DFT results

## Ge2Sn4Se5Te (P3m1, #156)
DFT-PBEsol results
remark: without LO-TO splitting
maximum zone-center phonon frequency (no LO-TO splitting): 169 1/cm

## Hf6Al3C2N (C2/m, #12)
PET-OMat-S (machine-learned potential) results
ΔEf: -0.84 eV atom⁻¹

## Ag4SiGeSe6 (Cm, #8)
DFT-PBEsol results
lowest ω_opt(Γ) (< 0 if imaginary): 22.89 1/cm

## GeSnSSe (Cm, #8)
DFT-PBEsol results
lowest ω_opt(Γ) (< 0 if imaginary): 51.80 1/cm

## In3AlN2Sb2 (Cm, #8)
DFT-PBEsol results
DOS within ~0.4 eV of EF: 0.219 states/eV per atom
highest Gamma-point phonon wavenumber of the calculated cell: 672.2 1/cm

## LaHfRh2 (P4/mmm, #123)
hybrid DFT (HSE06) results
lowest ω_opt(Γ) (< 0 if imaginary): 58.50 1/cm

## Mg3AlB8 (P6/mmm, #191)
MACE-MPA-0 (machine-learned potential) results
ΔEf: -0.16 eV atom⁻¹

## InNiSb (F-43m, #216)
DFT (r2SCAN) results
resistivity ρ at 300 K: 11.7 μΩ cm

## LaZn3 (Pmmn, #59)
hybrid DFT (HSE06) results
lowest ω_opt(Γ) (< 0 if imaginary): 73.44 1/cm

## AlZn2SbSO5 (P1, #1)
DFT-PBEsol results
remark: without LO-TO splitting
maximum zone-center phonon frequency (no LO-TO splitting): 677 1/cm

## ordered Sn0.25Ge0.75 (R3m, #160)
DFT (LDA) results
ΔEf: 0.05 eV atom⁻¹

## BaSrSe2O6 (R-3), +0.5% uniaxial strain along [1-100]
MACE-MPA-0 (machine-learned potential) results
energy relative to the unstrained structure: 0.079 meV/atom
uniaxial normal stress (compression negative): 0.275 GPa

## AlGaPBi (Cc, #9)
hybrid DFT (HSE06) results
computed electronic band gap: 1.15 eV

## ZrGe2O6 (Cm, #8)
DFT (r2SCAN) results
mean radius of the first coordination shell around the germanium site: 1.864 angstrom

## AlAsO4 (I41md, #109)
DFT-PBEsol results
hole effective mass mh* harmonically averaged over directions: 1.349 m₀
modulus of rigidity (Hill average): 134.8 GPa
VRH-averaged elastic modulus E: 335.3 GPa
structural energy difference relative to the I-4 form: -52.90 meV/atom
νH: 0.243
vL (polycrystal): 8.919 km/s

## TiMoC (Cm, #8)
DFT-PBEsol results
Debye characteristic temperature from elastic data: 615.8 K